Simulation summary

DFT (LDA) run on In₅Al₂P₄Sb₃ (Cm, monoclinic), neutral aluminum interstitial (Alᵢ), 42-atom cell, from the pure elements (remark: doubtful: it includes the strain energy of another functional's geometry) finished: defect formation enthalpy ΔHf = 1.92 eV
optB88-vdW run on MgZnGa₄O₈ (R3m, rhombohedral), neutral gallium on the magnesium site (Ga(Mg)), 56-atom cell, from the pure elements (remark: doubtful: it includes the strain energy of another functional's geometry) finished: defect formation enthalpy ΔHf = 3.44 eV
DFT-r2SCAN run on AuCu₅ (Cmmm, orthorhombic), neutral copper-site vacancy (V(Cu)) (site 2 of 3), 36-atom cell, Au-rich finished: defect formation enthalpy ΔHf = 0.95 eV
DFT (LDA) run on InGa₆AsSb₆ (P1, triclinic), neutral antimony-site vacancy (V(Sb)) (site 2 of 6), 42-atom cell, from the pure elements (remark: doubtful: it includes the strain energy of another functional's geometry) finished: defect formation enthalpy ΔHf = 2.48 eV
MACE-MPA-0 (machine-learned potential) run on MgAgP (F4̄3m, cubic), neutral magnesium-site vacancy (V(Mg)), 24-atom cell, from the pure elements finished: defect formation enthalpy ΔHf = 1.54 eV
DFT-r2SCAN run on Ti₂Rh₆B (Fm3̄m, cubic), neutral boron on the rhodium site (B(Rh)), 36-atom cell, from the pure elements (remark: doubtful) finished: defect formation enthalpy ΔHf = 1.08 eV
PET-OMAD-S (machine-learned potential) run on ScCu₄Al (F4̄3m, cubic), neutral scandium on the copper site (Sc(Cu)), 24-atom cell, from the pure elements finished: defect formation enthalpy ΔHf = 1.11 eV
DFT (LDA) run on Ga5Al2As4Sb3 (P1), neutral Sb-on-Al antisite (next to 3 As and 1 Sb), 42-atom cell, from the pure elements (remark: doubtful: it includes the strain energy of another functional's geometry) finished: defect formation enthalpy ΔHf = 1.92 eV
DFT-PBEsol run on V₂MnCo₉ (P4/mmm, tetragonal), neutral cobalt on the manganese site (Co(Mn)), 48-atom cell, from the pure elements finished: defect formation enthalpy ΔHf = 0.63 eV
TM run on HgZn₂SSe₂ (Pm, monoclinic), neutral zinc-site vacancy (V(Zn)) (site 1 of 4), 24-atom cell, from the pure elements (remark: doubtful: it includes the strain energy of another functional's geometry) finished: defect formation enthalpy ΔHf = 2.82 eV
DFT (LDA) run on Mo4SSe3Te4 (P1), neutral Te vacancy (site 2 of 4), 24-atom cell, from the pure elements (remark: doubtful: it includes the strain energy of another functional's geometry) finished: defect formation enthalpy ΔHf = 2.68 eV
SCAN run on Hf₄AlC₂Se (P6̄m2, hexagonal), neutral selenium-site vacancy (V(Se)), 32-atom cell, from the pure elements (remark: doubtful: it includes the strain energy of another functional's geometry) finished: defect formation enthalpy ΔHf = 3.71 eV
DFT-PBEsol run on SrNiCu2 (R3m), neutral Cu vacancy (site 2 of 2), 32-atom cell, from the pure elements finished: defect formation enthalpy ΔHf = 0.93 eV
DFT-r2SCAN run on Ag₃Al₅ (P2/m, monoclinic), neutral silver-site vacancy (V(Ag)) (next to 6 Ag and 6 Al), 32-atom cell, Ag-rich finished: defect formation enthalpy ΔHf = 0.64 eV
LAK run on Sr₂PtAuN (P4/mmm, tetragonal), neutral gold-site vacancy (V(Au)), 30-atom cell, from the pure elements (remark: doubtful: it includes the strain energy of another functional's geometry) finished: defect formation enthalpy ΔHf = 1.50 eV
DFT-r2SCAN run on VCr₂AlB₄ (Pmmm, orthorhombic), neutral nitrogen interstitial (Nᵢ), 32-atom cell, from the pure elements finished: defect formation enthalpy ΔHf = 0.35 eV